Computed values

formula	theory	most stable charge with Fermi level in mid gap [e]	highest stable charge [e]	lowest stable charge [e]
substitutional N at one Se site next to a vacant Se site in the same Se plane of freestanding single-layer 2H-WSe$_2$	dielectric-dependent range-separated hybrid r2SCAN	-1	1	-1
substitutional defect P_S in an unsupported 2H-MoS$_2$ sheet one monolayer thick	HSE06	-1	0.00	-1